Calculated properties

## otherwise clean Si(001)-2×1, with its top three layers of Ge, reaction H* + H* → H2(g) (recombinative desorption) at neighbouring atoms of two dimers in one row (Ge-H and Ge-H), 2.36 nm² surface cell
HSE06-D3(BJ)//r²SCAN+rVV10 results
remark: not checked against measurements; a state with two lone dangling bonds may have a lower, spin-polarized form
E_rxn to fully separated products: 0.91 eV
reaction energy with products still adsorbed: 1.13 eV